## loss of one H atom from adsorbed H<sub>2</sub>O to the Ir(100) surface, leaving OH* and H*
r2SCAN+rVV10//rev-vdW-DF2 results
remark: the same calculation in rev-vdW-DF2 missed its lab check
activation barrier from the adsorbed reactant: 0.77 eV
energy of the transition state relative to the gas-phase reactant: 0.05 eV

## the reaction CH3CO* → CH3* + CO* on Rh(100)
RPBE//rev-vdW-DF2 results
activation barrier from the adsorbed reactant: 1.10 eV

## surface reaction SiI<sub>2</sub>N(CH<sub>3</sub>)<sub>2</sub>(ads) → SiIN(CH<sub>3</sub>)<sub>2</sub>(ads) + I(ads) on ScSi(010) with mixed Sc/Si termination (c < a < b)
rev-vdW-DF2 results
remark: this method missed its lab check; the saddle is mainly another motion than the bond's breaking; a reactant or product has no intact minimum
activation barrier from the adsorbed reactant: 0.05 eV

## the reaction Hf(HBr)(NH)Br3* → Hf(NH)Br3* + HBr* on Hf/N-terminated HfN(100)
RPBE//rev-vdW-DF2 results
remark: freeing the products takes more than this barrier; only an estimate, as no saddle converged; a reactant or product has no intact minimum
activation barrier from the adsorbed reactant: 0.09 eV

## elementary step Mo(N(CH<sub>3</sub>)<sub>2</sub>)4* → Mo(CH<sub>3</sub>NCH<sub>2</sub>)(N(CH<sub>3</sub>)<sub>2</sub>)3* + H* on a CO-precovered (6.6 nm⁻²) Mo(321) slab, lateral cell area: 1.67 nm²
RPBE//rev-vdW-DF2 results
remark: the layer rearranges into a higher form than its reference, and a lower one may exist; the reactant is unbound in this method, so this means little
activation barrier from the adsorbed reactant: 0.71 eV

## CH<sub>3</sub>O* → CH<sub>3</sub>* + O* on Al/Cu-terminated η2-CuAl(001) (axes b < c < a)
r2SCAN+rVV10//rev-vdW-DF2 results
remark: the same calculation in rev-vdW-DF2 missed its lab check
activation barrier from the adsorbed reactant: 1.60 eV

## reaction Ru(EtCp)2* → Ru(cyclo[C(CHCH3)CHCHCHCH])(EtCp)* + H* on Al-terminated RuAl(100) precovered with 14.9 Al per nm², lateral cell area: 1.61 nm²
rev-vdW-DF2 results
remark: this method missed its lab check on clean surfaces' barriers; the barrier may be too high, as the path starts above the reactants' lowest state; the layer is metastable; only an estimate, as no saddle converged
activation barrier from the adsorbed reactant: 1.93 eV
energy of the transition state relative to the gas-phase reactant: 0.96 eV
energy of the transition state less that on the clean surface, both relative to the gas: 0.53 eV

## surface decomposition of SiClI* to SiCl* + I* on the Si termination of Mo<sub>5</sub>Si<sub>3</sub>(110)
rev-vdW-DF2 results
remark: this method missed its lab check
activation barrier from the adsorbed reactant: 0.28 eV

## the reaction CH3OH* → CH2OH* + H* on Ru(0001) precovered with 1.3 dmbd per nm², 1.59 nm² cell, dmbd: 2,3-dimethylbutadiene
rev-vdW-DF2 results
remark: this method missed its lab check on clean surfaces' barriers
activation barrier from the adsorbed reactant: 0.68 eV
reverse activation barrier from the separately adsorbed products: 0.90 eV

## reaction Zr(CH3O)(MeCp)(CH3)* → Zr(MeCp)(CH3)* + CH3O* on Al-terminated D023-ZrAl3(110)
rev-vdW-DF2 results
remark: this method missed its lab check
activation barrier from the adsorbed reactant: 0.74 eV

## reaction Co(CH<sub>2</sub>CHCH<sub>2</sub>)(CO)<sub>3</sub>* → Co(CH<sub>2</sub>CHCH)(CO)<sub>3</sub>* + H* on Si-terminated CoSi<sub>2</sub>(111) precovered with 5.4 CH<sub>3</sub> per nm², lateral cell area: 1.49 nm²
r2SCAN+rVV10//rev-vdW-DF2 results
remark: the same calculation in rev-vdW-DF2 missed its lab check on clean surfaces' barriers; the surface itself rearranges
activation barrier from the adsorbed reactant: 1.36 eV

## reaction Ni(CH2CHCH2)(Cp)* → Ni(Cp)* + CH2CHCH2* on Al/Ni-terminated NiAl(110) precovered with 10.7 H per nm², lateral cell area: 0.94 nm²
optB88-vdW//rev-vdW-DF2 results
remark: the same calculation in rev-vdW-DF2 missed its lab check on clean surfaces' barriers; DFT didn't follow the whole path
activation barrier from the adsorbed reactant: 0.79 eV
energy of the transition state relative to the gas-phase reactant: 0.11 eV